Simulation summary

When the reaction SiH2Cl2(g) → SiHCl2* + H* (dissociative adsorption) at the two atoms of one dimer (bare Ge and bare Ge) on clean Si(001)-2×1, with its top two layers of Ge (2.36 nm² cell) is calculated with r2SCAN+rVV10, the transition-state interatomic distance of the Si–Ge bond made in the reaction is 2.60 angstrom, the transition-state interatomic distance of the H–Ge bond made in the reaction is 1.70 angstrom, the R(Si-H) in the transition-state geometry, bond broken is 1.72 angstrom and the lower bound on the TS imaginary frequency is 96 cm⁻¹.
When the reaction SiCl2(g) + H* → SiHCl2* (insertion in a surface bond) at a surface Ge atom on (110) face of germanium capped with hydrogen atoms (A = 1.36 nm² per surface cell) is calculated with r2SCAN+rVV10, the transition-state interatomic distance of the Si–Ge bond made in the reaction is 2.46 angstrom, the transition-state interatomic distance of the Si–H bond made in the reaction is 1.66 angstrom, the R(Ge-H) in the transition-state geometry, bond broken is 1.93 angstrom and the lower bound on the TS imaginary frequency is 368 cm⁻¹.